DFT results

With transition-state theory on HSE06-D3(BJ)//r²SCAN+rVV10, we obtain for the reaction [C4H9S]* + HfCl4 → Cl* + [C4H9S]HfCl3 at a full inhibitor layer of butanethiol (bound by BuSH + OH* → C4H9S* + H2O; 3.3 per nm²) on a-HfO2 with a surface OH coverage of 6.7 per nm² (1.19 nm² cell, gas at 10 Pa) (remark: not checked against measurements; from a constrained structure, not a true saddle; one patch of a glass that a learned potential made; the products lie above the transition state; with estimated vibrations) a log10(k/s⁻¹) from the adsorbed state at 250 °C of 1.7. Calculations on the reaction [C2H2N3]* + Hf(NMe2)4 → NMe2* + [C2H2N3]Hf(NMe2)3 (Hf(NMe2)4 = tetrakis(dimethylamido)hafnium) at a full inhibitor layer of 1,2,4-triazole (bound by triazole + OH* → C2H2N3* + H2O; 3.4 per nm²), less one molecule per cell, on a-SiO2 with a surface OH coverage of 4.1 per nm² (1.45 nm² cell, gas at 10 Pa) with transition-state theory on optB88-vdW//r²SCAN+rVV10 (remark: not checked against measurements; one patch of a glass that a learned potential made; the slab has a lower form; with estimated vibrations) yield a log10(k/s⁻¹) from the adsorbed state at 250 °C of 9.7. Calculations on the reaction HfCp(NMe2)3 → Hf(C5H5)(NMe2)2* + NMe2* (HfCp(NMe2)3 = (cyclopentadienyl)tris(dimethylamido)hafnium) at a full inhibitor layer of hexanethiol (bound by HexSH → C6H13S* + ½ H2; 5.7 per nm²), less one molecule per cell, on bare Ru(0001) (1.57 nm² cell, gas at 10 Pa) with transition-state theory on rev-vdW-DF2//r²SCAN+rVV10 (remark: not checked against measurements; a structure isn't fully relaxed; from a constrained structure, not a true saddle; the inhibitors move aside, over an unknown barrier; with estimated vibrations) yield a log10(k/s⁻¹) from the adsorbed state at 250 °C of -45.8. Calculations on the reaction Mo(PhEt)2 → Mo(PhEt)* + PhEt* (Mo(PhEt)2 = bis(ethylbenzene)molybdenum) on TiN (100), bare (1.16 nm² cell, gas at 10 Pa) with transition-state theory on rev-vdW-DF2//r²SCAN+rVV10 (remark: this method missed its lab check on sticking probabilities; from a constrained structure, not a true saddle; with estimated vibrations) yield a log10(k/s⁻¹) from the adsorbed state at 250 °C of 1.5. Calculations on the reaction Mo(MeCp)(CO)2(NO) → Mo(MeCp)(CO)(NO)* + CO (Mo(MeCp)(CO)2(NO) = dicarbonyl(methylcyclopentadienyl)(nitrosyl)molybdenum) on OH- and NH-terminated β-Si3N4(0001) (6.0 OH/nm², 6.0 NH/nm²) (1.50 nm² cell, gas at 10 Pa) with transition-state theory on rev-vdW-DF2//r²SCAN+rVV10 (remark: this method missed its lab check on sticking probabilities; a lower path may exist; the slab has a lower form; with estimated vibrations) yield a log10(k/s⁻¹) from the adsorbed state at 250 °C of -2.4. Calculations on the reaction HfCp(NMe2)3 → Hf(C5H5)(NMe2)2* + NMe2* (HfCp(NMe2)3 = (cyclopentadienyl)tris(dimethylamido)hafnium) at a full inhibitor layer of diethyl sulfide (bound by Et2S → C4H9S* + ½ H2; 2.7 per nm²), less one molecule per cell, on clean Cu(111) (1.48 nm² cell, gas at 10 Pa) with transition-state theory on optB88-vdW//r²SCAN+rVV10 (remark: not checked against measurements; an unconfirmed saddle; the inhibitors move aside, over an unknown barrier; with estimated vibrations) yield a log10(k/s⁻¹) from the adsorbed state at 250 °C of -6.0. With transition-state theory on rev-vdW-DF2//r²SCAN+rVV10, we obtain for the reaction Hf(NMe2)4 → Hf(NMe2)3* + NMe2* (Hf(NMe2)4 = tetrakis(dimethylamido)hafnium) on amorphous WO3 with 4.1 × 10¹⁴ OH/cm² (model of W native oxide) (1.46 nm² cell, gas at 10 Pa) (remark: this method missed its lab check on sticking probabilities; a lower path may exist; one patch of a glass that a learned potential made; with estimated vibrations) a log10(k/s⁻¹) from the adsorbed state at 250 °C of 8.0. Calculations on the reaction [C6H6N]* + AlMe2(OiPr) → Me* + [C6H6N]AlMe(OiPr) (AlMe2(OiPr) = isopropoxodimethylaluminium) at a full inhibitor layer of aniline (bound by aniline + OH* → C6H6N* + H2O; 4.5 per nm²) on amorphous Al2O3 with 7.2 OH per nm² (1.11 nm² cell, gas at 10 Pa) with transition-state theory on optB88-vdW//r²SCAN+rVV10 (remark: not checked against measurements; a higher saddle may lie on the way; an unconfirmed saddle; one patch of a glass that a learned potential made; the slab has a lower form; with estimated vibrations) yield a log10(k/s⁻¹) from the adsorbed state at 250 °C of -20.1. With transition-state theory on rev-vdW-DF2//r²SCAN+rVV10, we obtain for the reaction C6H11* + H2 → C6H12 + H* at a full inhibitor layer of 3-hexyne (bound by hexyne + H* → C6H11*; 2.7 per nm²) on a-TiO2 with a surface OH coverage of 4.1 per nm² (1.46 nm² cell, gas at 10 Pa) (remark: r2SCAN+rVV10 missed its lab check on layers' densities and losses; one patch of a glass that a learned potential made; with estimated vibrations) a log10(k/s⁻¹) from the adsorbed state at 250 °C of -19.1. Calculations on the reaction Hf(NMe2)4 → Hf(NMe2)3* + NMe2* (Hf(NMe2)4 = tetrakis(dimethylamido)hafnium) at a full inhibitor layer of p-toluidine (bound by toluidine → C7H8N* + ½ H2; 2.0 per nm²) on clean W(110) (1.48 nm² cell, gas at 10 Pa) with transition-state theory on optB88-vdW//r²SCAN+rVV10 (remark: not checked against measurements; an unconfirmed saddle; the inhibitors move aside, over an unknown barrier; with estimated vibrations) yield a log10(k/s⁻¹) from the adsorbed state at 250 °C of -12.3. With transition-state theory on rev-vdW-DF2//r²SCAN+rVV10, we obtain for the reaction RuCp2 → Ru(C5H5)* + C5H5* (RuCp2 = bis(cyclopentadienyl)ruthenium) on hydroxylated m-ZrO2(-111), bridging OH coverage 4.5 nm⁻² (1.33 nm² cell, gas at 10 Pa) (remark: this method missed its lab check on sticking probabilities; the saddle may be that of another motion; with estimated vibrations) a log10(k/s⁻¹) from the adsorbed state at 250 °C of -8.3. With transition-state theory on rev-vdW-DF2//r²SCAN+rVV10, we obtain for the reaction Mo(PhEt)2 → Mo(PhEt)* + PhEt* (Mo(PhEt)2 = bis(ethylbenzene)molybdenum) at a full inhibitor layer of aniline (bound by aniline → C6H6N* + ½ H2; 2.6 per nm²) on clean Mo(110) (1.54 nm² cell, gas at 10 Pa) (remark: not checked against measurements; from a constrained structure, not a true saddle; its electronic state is in doubt; the inhibitors move aside, over an unknown barrier; with estimated vibrations) a log10(k/s⁻¹) from the adsorbed state at 250 °C of -46.2.